Computed values

elementary step RhCl* → Rh* + Cl* on Rh(211) in the presence of 23.4 preadsorbed Si* per nm², surface cell area 1.07 nm² | r2SCAN+rVV10//rev-vdW-DF2 (remark: the same calculation in rev-vdW-DF2 missed its lab check on clean surfaces' barriers; the layer has a lower arrangement that the search missed; the surface itself rearranges; the layer rearranges into a lower form than its reference; only an estimate, as no saddle converged; the slab's lower magnetic state isn't used; a reactant or product has no intact minimum; the top lies below the separated reactants or products) | change in transition-state energy from the clean surface, with both energies relative to the gas: -2.02 eV
surface reaction CH3CH2I(ads) → CH2CH2I(ads) + H(ads) on Ru(0001) precovered with 1.9 ethylcyclopentadienyl groups per nm², surface cell area 1.59 nm² | r2SCAN+rVV10//rev-vdW-DF2 (remark: the same calculation in rev-vdW-DF2 missed its lab check on clean surfaces' barriers; the saddle is mainly another motion than the bond's breaking; a reactant or product has no intact minimum; the clean surface's cell may differ in width; the clean surface's value is doubtful; further bonds break past the saddle) | change in transition-state energy from the clean surface, with both energies relative to the gas: 0.22 eV
*MoF6 → *MoF5 + *F on Mo(110) predosed with hydrogen to 5.3 atoms nm⁻², surface cell area 1.12 nm² | r2SCAN+rVV10//rev-vdW-DF2 (remark: the same calculation in rev-vdW-DF2 missed its lab check on clean surfaces' barriers; DFT didn't follow the whole path; the saddle is mainly another motion than the bond's breaking; the clean surface's value is doubtful; further bonds break past the saddle; it binds differently on the clean surface) | change in transition-state energy from the clean surface, with both energies relative to the gas: -0.12 eV
surface reaction CH3OH(ads) + Cl(ads) → CH3O(ads) + HCl(ads) on Ir(111) bearing 7.8 preadsorbed Cl per nm², surface cell area 1.03 nm² | r2SCAN+rVV10//rev-vdW-DF2 (remark: the same calculation in rev-vdW-DF2 missed its lab check on clean surfaces' barriers; the barrier may be too high, as the path starts above the reactants' lowest state; the layer rearranges into a higher form than its reference, and a lower one may exist; the search may have missed a lower arrangement of the layer; it binds differently on the clean surface) | change in transition-state energy from the clean surface, with both energies relative to the gas: 1.07 eV
reaction Cu(hfac)2* → Cu(hfac)* + hfac* on Al-terminated θ-CuAl2(001) precovered with 15.9 Al per nm², 1.83 nm² cell, hfac: hexafluoroacetylacetonate | optB88-vdW//rev-vdW-DF2 (remark: the same calculation in rev-vdW-DF2 missed its lab check on clean surfaces' barriers; it binds differently on the clean surface) | change in transition-state energy from the clean surface, with both energies relative to the gas: 1.37 eV
SiH3Cl* dissociation into SiH2Cl* and H* on the Si-terminated (112) surface of tetragonal MoSi2 with 12.1 preadsorbed O atoms per nm², surface cell area 1.24 nm² | rev-vdW-DF2 (remark: this method missed its lab check on clean surfaces' barriers; the layer has a lower arrangement that the search missed; the surface itself rearranges; may include a further rebuilding of the surface; it binds differently on the clean surface) | change in transition-state energy from the clean surface, with both energies relative to the gas: 0.87 eV
the reaction Al(CH3)3* → Al(CH3)2* + CH3* on Al/Ni-terminated NiAl(110) precovered with 7.5 CH3 per nm², 0.94 nm² cell | optB88-vdW//rev-vdW-DF2 (remark: the same calculation in rev-vdW-DF2 missed its lab check on clean surfaces' barriers; the barrier may be too high, as the path starts above the reactants' lowest state; the saddle has no imaginary mode on a rigid slab; it binds differently on the clean surface) | change in transition-state energy from the clean surface, with both energies relative to the gas: 1.25 eV
formation of Ni(CO)3* and CO* from Ni(CO)4* on the Ni/Si-terminated (111) facet of NiSi already carrying 2.6 Si adatoms per nm², surface cell area 1.16 nm² | rev-vdW-DF2 (remark: this method missed its lab check on clean surfaces' barriers; only an estimate, as no saddle converged; it binds differently on the clean surface; the clean surface's value is doubtful) | change in transition-state energy from the clean surface, with both energies relative to the gas: 1.24 eV